First-principles data

Compound & Symmetry & Case & Theory & Remark & Result & expt. \\
\hline
CaRuC & P4/nmm & at 4.5 GPa & PBEsol+DMFT & - & largest local d moment surviving at long times in the paramagnet 0.039 μ_B; instantaneous d-shell moment (maximum over sites) 1.486 μ_B; mass enhancement factor 1.050 & - \\
VNi$_3$AlGa & P4mm & - & RPA@r²SCAN & doubtful: it includes the strain energy of another functional's geometry & E$_f$ -0.4 eV atom⁻¹ & - \\
Cs$_2$Cu$_2$ZrTe$_4$ & P1 & - & SG4 & doubtful & harmonic mean of the directional hole effective masses 0.547 m0 & - \\
corundum-type V$_2$O$_3$ & R-3c & - & PBEsol & doubtful & E$_f$ -2.4 eV atom⁻¹ & formation enthalpy = -1210 kJ/mol (298 K) \\
Fe3Co3Pd2 & Fmmm & - & N12 & - & net spin moment 1.7 μ_B/atom & - \\
Sr2NiO2ClI & I4mm & - & LDA & - & average DOS within approximately ±0.2 eV of the Fermi level 0.553 states/eV per atom; spin polarization P close to the Fermi level -65.91 %; maximum spin magnetic moment on a single atom 0.623 μ_B & - \\
Ru$_3$Ni & Imm2 & - & SevenNet-0 (machine-learned potential) & - & cell volume per atom 13 Å^3/atom & - \\
UCd$_2$O$_5$ & C2/c & +3% (001) biaxial strain & r2SCAN & - & energy relative to the unstrained structure 8.295 meV/atom; mean in-plane normal stress in the tension-positive convention 3.200 GPa & - \\
RbKNaSb & P-3m1 & - & LDA & - & calculated energy band gap 0.5 eV & - \\
PbCd$_2$Te$_3$ & C2/c & - & r²SCAN-L & - & average DOS within approximately ±0.4 eV of the Fermi level 0.162 states/eV per atom & - \\
CuGa2Te4 & Ama2 & - & r²SCAN+rVV10 & - & calculated energy band gap 0.0 eV & - \\
LaKSeTe & R3m & constrained to the LaTlSeTe lattice & BLYP & - & calculated lowest direct bandgap 2.362 eV & - \\
Ta$_6$W & R-3 & - & PBEsol & - & calculated energy band gap 0.0 eV & - \\
SrFeCr$_2$O$_8$ & P-3m1 & +1% axial strain in the [11-20] direction & PBEsol & - & average DOS within approximately ±0.4 eV of the Fermi level 0.258 states/eV per atom; spin polarization P close to the Fermi level -97.87 %; maximum spin magnetic moment on a single atom 3.420 μ_B; energy relative to the unstrained structure 0.327 meV/atom; uniaxial stress (tension positive) 0.722 GPa & - \\
C$_2$H$_4$P$_4$ & Cc & - & rVV10 & - & lowest optical-branch frequency at the BZ center (negative for an imaginary mode) 24.48 1/cm & - \\
Li$_2$O & I4$_1$/amd & - & r2SCAN & - & ρ$_{calc}$ 1.830 g/cm³; average distance from each atom to its closest neighbor 1.878 Å; lattice parameter a 6.271 Å; c lattice constant 2.758 Å; average Li-site bond length (2 nearest neighbors) 1.878 Å & Li2O (Fm-3m): density = 2013 kg/m³ (298 K) \\